compound  symmetry  theory  result
Pd2BiSb  P-6m2  r2SCAN  Im ε_inter at ħω = 3 eV 8.8; Im ε_inter at ħω = 5 eV 5.4
ScZr2GaC  P4/mmm  r2SCAN  Im ε_inter at ħω = 0.5 eV 1.7; Im ε_inter at ħω = 0.75 eV 3.6; Im ε_inter at ħω = 1 eV 6.5; Im ε_inter at ħω = 1.25 eV 9.9; Im ε_inter at ħω = 1.5 eV 12; Im ε_inter at ħω = 2 eV 18
Y2CuSn4  Amm2  r2SCAN  Im ε_inter at ħω = 3 eV 17; Im ε_inter at ħω = 5 eV 7.8
LaAgBiO  P4/nmm  r2SCAN  Im ε_inter at ħω = 3 eV 19; Im ε_inter at ħω = 5 eV 6.6
BiInS2  R-3m  r2SCAN+rVV10  Im ε_inter at ħω = 3 eV 7.9; Im ε_inter at ħω = 5 eV 9.2
CrMn2Rh  P4/mmm  r2SCAN  Im ε_inter at ħω = 0.5 eV 24; Im ε_inter at ħω = 0.75 eV 30; Im ε_inter at ħω = 1 eV 38; Im ε_inter at ħω = 1.25 eV 35; Im ε_inter at ħω = 1.5 eV 26; Im ε_inter at ħω = 2 eV 16
La4Ga2Ge5  P2/m  r2SCAN  Im ε_inter at ħω = 3 eV 14; Im ε_inter at ħω = 5 eV 8.9
Sc2Rh5ZnB2  P4/mbm  r2SCAN  Im ε_inter at ħω = 0.5 eV 36; Im ε_inter at ħω = 0.75 eV 24; Im ε_inter at ħω = 1 eV 28; Im ε_inter at ħω = 1.25 eV 24; Im ε_inter at ħω = 1.5 eV 24; Im ε_inter at ħω = 2 eV 19
Y2Rh3PdIn2  P3m1  r2SCAN  Im ε_inter at ħω = 3 eV 11; Im ε_inter at ħω = 5 eV 7.0
WMoTeSe2S  P3m1  r2SCAN+rVV10  Im ε_inter at ħω = 0.5 eV 0.02; Im ε_inter at ħω = 0.75 eV 0.08; Im ε_inter at ħω = 1 eV 0.29; Im ε_inter at ħω = 1.25 eV 1.6; Im ε_inter at ħω = 1.5 eV 4.0; Im ε_inter at ħω = 2 eV 8.5
CaAgIn6  Cmmm  r2SCAN  Im ε_inter at ħω = 3 eV 5.4; Im ε_inter at ħω = 5 eV 2.7
MnNi2Ga2  P-3m1  r2SCAN  Im ε_inter at ħω = 3 eV 14; Im ε_inter at ħω = 5 eV 8.2
La2Pd2Ga3  C2/m  r2SCAN  Im ε_inter at ħω = 0.5 eV 80; Im ε_inter at ħω = 0.75 eV 55; Im ε_inter at ħω = 1 eV 43; Im ε_inter at ħω = 1.25 eV 34; Im ε_inter at ħω = 1.5 eV 29; Im ε_inter at ħω = 2 eV 19
SrMg2AuZn  I4mm  r2SCAN  Im ε_inter at ħω = 3 eV 4.1; Im ε_inter at ħω = 5 eV 3.2
EuCo2Si2  I4/mmm  r2SCAN  Im ε_inter at ħω = 0.5 eV 41; Im ε_inter at ħω = 0.75 eV 40; Im ε_inter at ħω = 1 eV 30; Im ε_inter at ħω = 1.25 eV 24; Im ε_inter at ħω = 1.5 eV 17; Im ε_inter at ħω = 2 eV 13
ZrIrIn5  P4/mmm  r2SCAN  Im ε_inter at ħω = 3 eV 17; Im ε_inter at ħω = 5 eV 9.8